DFT results

(0001) surface of GaN, three quarters of its topmost gallium atoms capped by OH and the remainder by H2O, following adsorption of 1.0 HF per square nanometer, 1.05 nm² supercell by RPBE//r2SCAN+rVV10 (remark: a rebuilt layer, which a real surface needn't reach; the polar slab has an unscreened field; the starting surface has a lower form) => shift of the vacuum level from the unmodified surface (against the potential deep in the slab) 0.50 eV
a free-standing (011) film of 8 cation layers cut from polar orthorhombic (Pca21) Hf0.5Zr0.5O2, polar axis c, Hf and Zr in alternate planes, with 1 × (O replaced by NH) on each face per 37 Å² cell by r2SCAN on r2SCAN+rVV10 geometries (remark: not checked against measurements; includes the effect of the field from its faces' net charge; the bare film is only metastable; it may have no barrier to the lower form; only metastable) => energy change from the bare film (per O replaced by NH, taking up NH3 and giving off H2O, negative if favorable) 1.118 eV
gas-phase dissociative ionization e⁻ + Mg(OH)(hfac) → Mg(hfac) + OH⁺ + 2 e⁻, hfac: hexafluoroacetylacetonato by B2GP-PLYP-D3(BJ)//ωB97X-D3(BJ) (remark: not checked against measurements) => thermochemical threshold energy at 0 K 17.73 eV
bare Rh(111) surface, ordered monolayer of the alcohol C18H38O (R-OH → RO* + ½ H2, R = octadecyl), grafting density 4.6 molecules/nm², 2 per simulation cell by optB88-vdW on rev-vdW-DF2 geometries (remark: this kind of calculation missed its lab check; such changes were mostly too negative; noisy by about 0.05 eV) => change in work function on coating -1.40 eV
reaction Mo(EtCp)* + H* → Mo* + EtCpH* on Mo(110), EtCpH: 1-ethylcyclopentadiene by harmonic transition-state theory on r2SCAN+rVV10//rev-vdW-DF2 (remark: the same calculation in rev-vdW-DF2 missed its lab check on barriers; an adsorbate's ring lies on the surface, and has nearly left its metal; the saddle is only one stage's, and another may be higher; DFT didn't follow the whole path) => log10 of the forward rate constant in s⁻¹ (200 °C, per site at unit coverages) -9.7, log10 of the forward rate constant in s⁻¹ (300 °C, per site at unit coverages) -5.8, log10 of the forward rate constant in s⁻¹ (400 °C, per site at unit coverages) -3.0
SiC (space group F-43m), V on Si's site at the C core of the Lomer edge dislocation, Burgers vector 1/2⟨110⟩, line along ⟨110⟩, glide plane (001), core structure: 5/7 ring, one defect per 12.3 Å of line by HSE06 on r2SCAN geometries (remark: not checked against measurements; the crystal between the cell's cores is strongly sheared) => most stable charge state (at the core, Fermi level at mid-gap) 0.00 e, most stable charge state (in the bulk, Fermi level at mid-gap) 1 e, transition level above the bulk valence band (+1/0, at the core) 0.67 eV, transition level above the bulk valence band (0/-1, at the core) 1.24 eV, transition level above the bulk valence band (+1/0, in the bulk) 1.16 eV, transition level above the bulk valence band (0/-1, in the bulk) 2.08 eV
bilayer of PtSSe (Se-Pt-S from the bottom) on GaS sliding from AbbA BaC to AbbA CbA stacking, stacking sequence read from the bottom up, capital letters denote anions, lattice-matched by strain by DFT (LDA) (remark: not checked against measurements) => lattice constant 3.562 Å, change in the electrostatic potential step (vacuum above minus below) -87.9 mV, switchable 2D polarization (half the magnitude of the change in the vertical dipole per area) 0.389 pC/m, sliding barrier (out of AbbA BaC stacking) 16.44 meV per unit cell, sliding barrier per area (out of AbbA BaC stacking) 1.496 meV/Å², sliding barrier (out of AbbA CbA stacking) 12.54 meV per unit cell
one Cl atom on free-standing graphene with a divacancy whose 4 rim atoms are replaced by N by HSE06-D3(BJ) on r2SCAN+rVV10 geometries (remark: barely checked against measurements; a lower site may be missing) => binding energy (at its deepest site, against the free atom, positive if bound) 0.59 eV, energy relative to ½ Cl2 (at its deepest site) 0.73 eV, energy relative to an adatom on the pristine sheet (at its deepest site) 0.09 eV
α-quartz SiO2, B_Si–K_i center, charge 0, atom: K with 7 O at 2.41 to 3.12 Å, 1 B at 2.81 Å and 2 Si at 2.95 to 2.99 Å, part of the defect by HSE06 ΔSCF on r2SCAN geometries (remark: such values missed their lab check, which had only other elements) => core-level K 2p binding-energy shift (relative to interstitial K at charge +1) -1.31 eV
normal spinel MgAl2O4, W_Mg defect by hybrid DFT (HSE06) => emission width at 300 K (hole capture at charge +1) 0.85 eV
gas-phase dissociative ionization e⁻ + BMe2(SMe) → BMe2 + SMe⁺ (rearranged) + 2 e⁻ by B2GP-PLYP-D3(BJ)//ωB97X-D3(BJ) (remark: not checked against measurements) => thermochemical threshold energy at 0 K 12.39 eV
4H-SiC(1-100) with an overlayer of SiO2, Si atom (bonded to 3 O at 1.59 to 1.91 Å and 1 C at 1.87 Å; 2.7 Å from the defect's centre; 0.7 Å into the amorphous SiO2 from the interface) at an O vacancy (charge +2; 0.3 Å into the amorphous SiO2 from the interface) in a stack by hybrid DFT (HSE06) (remark: one small model of the interface) => intrinsic-atomic-orbital (IAO) charge of Si (ground state) 1.62 e